Calculated properties

PET-OMAD-S (machine-learned potential) predicts that Sn3Se4 (C2/m) has a modulus of rigidity (Hill average) of 16.31 GPa, a Young's modulus (Voigt–Reuss–Hill average) of 43.06 GPa, a ν_VRH of 0.320, a polycrystalline longitudinal elastic wave velocity v_l of 3.238 km s⁻¹, a transverse acoustic velocity v_T in polycrystalline form of 1.667 km s⁻¹ and an elastic-constant Debye temperature T_D of 184.9 K.
GFN1-xTB (tight binding) gives Nb7Ta (I4/mmm) a modulus of rigidity (Hill average) of 42.14 GPa, a Young's modulus (Voigt–Reuss–Hill average) of 112.5 GPa, an elastic stiffness constant C11 of 175.1 GPa, an elastic stiffness constant C12 of 75.30 GPa, an elastic stiffness constant C13 of 90.38 GPa and an elastic stiffness constant C33 of 158.2 GPa.
PET-MAD-S 1.6 (machine-learned potential) predicts that La2Zr3Zn2 (R3m) has a modulus of rigidity (Hill average) of 17.60 GPa, a Young's modulus (Voigt–Reuss–Hill average) of 47.72 GPa, an elastic stiffness constant C11 of 99.29 GPa, an elastic stiffness constant C12 of 47.62 GPa, an elastic stiffness constant C13 of 31.42 GPa and an elastic stiffness constant C33 of 83.13 GPa.
GGA-PBEsol gives EuIrGe2 (R-3m) (remark: doubtful: differences from other cells or methods may come from unequal k-meshes, smearings or other settings) a modulus of rigidity (Hill average) of 34.72 GPa, a Young's modulus (Voigt–Reuss–Hill average) of 93.25 GPa, an elastic stiffness constant C11 of 208.3 GPa, an elastic stiffness constant C12 of 114.8 GPa, an elastic stiffness constant C13 of 62.55 GPa and an elastic stiffness constant C33 of 96.27 GPa.
EAM (force field) predicts that MoCoNi2Al2 (I4/mmm) has a modulus of rigidity (Hill average) of 34.26 GPa, a Young's modulus (Voigt–Reuss–Hill average) of 92.34 GPa, a largest normal-mode wavenumber at the simulation cell's Brillouin-zone center of 300.6 1/cm, an enthalpy of mixing ΔH_mix from the P4/mmm end members MoNi3Al2 and MoCo3Al2 of -0.962 meV atom⁻¹, a ν_VRH of 0.348 and a polycrystalline longitudinal elastic wave velocity v_l of 4.737 km s⁻¹.
PET-OMAD-S (machine-learned potential) predicts that lonsdaleite (C) (P63/mmc) has a modulus of rigidity (Hill average) of 491.5 GPa, a Young's modulus (Voigt–Reuss–Hill average) of 1067 GPa, a largest normal-mode wavenumber at the simulation cell's Brillouin-zone center of 1281 1/cm, a ν_VRH of 0.086, a polycrystalline longitudinal elastic wave velocity v_l of 17.51 km s⁻¹ and a transverse acoustic velocity v_T in polycrystalline form of 11.79 km s⁻¹. Experiment gives C (cubic, Fd-3m) a transverse speed of sound of 12.31 km/s (298 K, quasi-isotropic). Experiment gives C (diamond, Fd-3m) a shear modulus of 534.3 GPa (Brillouin scattering), a Young's modulus of 1141 GPa (natural diamond), a Poisson's ratio of 0.07 (CVD) and a longitudinal speed of sound of 18350 m/s (293 K).
MACE-MPA-0 (machine-learned potential) gives Hg2MnZnS2Se2 (P1) a modulus of rigidity (Hill average) of 15.02 GPa, a Young's modulus (Voigt–Reuss–Hill average) of 40.75 GPa, a ν_VRH of 0.357, a polycrystalline longitudinal elastic wave velocity v_l of 3.348 km s⁻¹, a transverse acoustic velocity v_T in polycrystalline form of 1.580 km s⁻¹ and an elastic-constant Debye temperature T_D of 179.5 K.
PET-MAD-S 1.6 (machine-learned potential) predicts that Au5Cd (P-62m) has a modulus of rigidity (Hill average) of 23.91 GPa, a Young's modulus (Voigt–Reuss–Hill average) of 66.90 GPa, an elastic stiffness constant C11 of 144.3 GPa, an elastic stiffness constant C12 of 98.66 GPa, an elastic stiffness constant C13 of 89.40 GPa and an elastic stiffness constant C33 of 148.3 GPa.
rVV10 predicts that MgZnI3Br (P1) has a modulus of rigidity (Hill average) of 3.74 GPa, a Young's modulus (Voigt–Reuss–Hill average) of 10.00 GPa and a ν_VRH of 0.337.
PET-OMAD-S (machine-learned potential) predicts that BaSrAlTaO6 (F-43m) has a modulus of rigidity (Hill average) of 104.0 GPa, a Young's modulus (Voigt–Reuss–Hill average) of 259.6 GPa, a largest normal-mode wavenumber at the simulation cell's Brillouin-zone center of 806.4 1/cm, a ν_VRH of 0.249, a polycrystalline longitudinal elastic wave velocity v_l of 6.560 km s⁻¹ and a transverse acoustic velocity v_T in polycrystalline form of 3.794 km s⁻¹.
r²SCAN gives Fe3RuSi4 (Im-3m) a modulus of rigidity (Hill average) of 121.8 GPa, a Young's modulus (Voigt–Reuss–Hill average) of 317.2 GPa, a largest normal-mode wavenumber at the simulation cell's Brillouin-zone center of 423.8 1/cm, an enthalpy of mixing ΔH_mix from the Pm-3m end members FeSi and RuSi of 62.34 meV atom⁻¹, a ν_VRH of 0.302 and a polycrystalline longitudinal elastic wave velocity v_l of 7.674 km s⁻¹.
PET-MAD-S 1.6 (machine-learned potential) predicts that Sr3Ca5N4F4 (Cm) has a modulus of rigidity (Hill average) of 41.97 GPa, a Young's modulus (Voigt–Reuss–Hill average) of 103.2 GPa, a largest normal-mode wavenumber at the simulation cell's Brillouin-zone center of 500.8 1/cm, an enthalpy of mixing ΔH_mix from the Fd-3m end members Sr2NF and Ca2NF of 23.87 meV atom⁻¹, a ν_VRH of 0.230 and a polycrystalline longitudinal elastic wave velocity v_l of 5.710 km s⁻¹.